Calculated properties

V3RhPt4 (Amm2)
functional: BEEF-vdW
remark: doubtful: it includes the strain energy of another functional's geometry
energy of mixing ΔE_mix (reference states: V3Rh5 and V3Pt5, both in space group Amm2): -31.12 meV/atom